crystal & system & functional & remark & ground-state O partial charge from intrinsic atomic orbitals [e] \\
\hline
HfO2/SiO2 on Si(001) (model 2) & O atom (bonded to 2 Si at 1.63 Å with an angle of 151°; 0.2 Å into the Si from the Si/SiO2 interface at the channel's lower face) in a stack & HSE06 & one small model of the interface & -0.90 \\
nitrogen-containing SiO2 on the (110) surface of silicon & O atom (bonded to 2 Si at 1.62 to 1.66 Å with an angle of 145°; 3.4 Å from the defect's centre; 0.5 Å into the amorphous SiO2 from the interface) at a Si dangling bond (backed by three Si, a centre of the Pb family) (charge 0; spin moment 1 μB; 1.0 Å into the Si from the interface) in a stack & HSE06 & one small model of the interface & -0.89 \\
amorphous SiO2/amorphous InGaZnO4 heterostructure & O atom (bonded to 1 Si at 1.65 Å and 2 In at 2.17 to 2.18 Å; 3.1 Å from the defect's centre; 0.1 Å into the amorphous InGaZnO4 from the interface) at an O vacancy with added N (charge +4; spin moment 1 μB; 0.4 Å into the amorphous SiO2 from the interface) in a stack & HSE06 & one small model of the interface; includes a wider rearrangement of the stack; atoms move off their sites; the passivant doesn't stay bonded at the defect & -0.84 \\